Simulation summary

crystal & space group & method & remark & result \\
\hline
CuAuTe2 & C2/m & r2SCAN+rVV10 & - & nearest neighbours (Cu–Te) 2.57 Å; nearest neighbours (Au–Te) 2.63 Å \\
Tb2Pd2In & P4/mbm & r2SCAN & - & interband ε2 (3 eV) 12; interband ε2 (5 eV) 5.5 \\
CdSnSbAs & R3m & r2SCAN+rVV10 & - & mean Bader basin volume (Cd) 24.2 Å³; mean Bader basin volume (Sn) 28.6 Å³; mean Bader basin volume (Sb) 39.6 Å³; mean Bader basin volume (As) 32.1 Å³ \\
Co8IrS8 & Fm-3m & r2SCAN & metallic, and in good metals electrons carry most of the heat & bulk over shear modulus 1.59; longitudinal sound speed 5.96 km/s; transverse sound speed 3.49 km/s; mean sound speed 3.87 km/s; Debye temperature 479 K; minimum lattice thermal conductivity 1.2 W/(m K) \\